DFT results

formula	space group	theory	remark	energy of mixing from Li2O and Ag2O in the P42/mnm structure [meV/atom]
LiAgO	Cmmm	MACE-MPA-0 (machine-learned potential)	doubtful: the cell and its end members may not have kept one structure	-47.94
LiAg3O2	Amm2	LDA	doubtful: the cell and its end members may not have kept one structure	-39.11